DFT results

* gaseous AlMe2(hfac)⁺, doublet, cation of: (hexafluoroacetylacetonato)dimethylaluminium: ωB97X-D3(BJ) highest Hirshfeld spin population on one methyl ligand 0.70, Hirshfeld spin population on the hexafluoroacetylacetonato ligand 0.04
* gaseous SiMe3Cl⁺, doublet, cation of: chlorotrimethylsilane: ωB97X-D3(BJ) highest Hirshfeld spin population on one methyl ligand 0.65, Hirshfeld spin population on the Cl atom 0.09